Calculated properties

Within DFT-HSE06, Nb₅PbSe₈ (C2/m) is found to have a calculated electronic band gap of 0.0 eV.